Calculated properties

amorphous InGaZnO4 quenched at 270 K/ps, O atom (bonded to 2 In and 2 Zn at 2.04 to 2.37 Å), defect-free quenched configuration #4 | HSE06 on r²SCAN geometries (remark: such values missed their lab check; a learned potential made the glass) | C_Q(¹⁷O) 2.34 MHz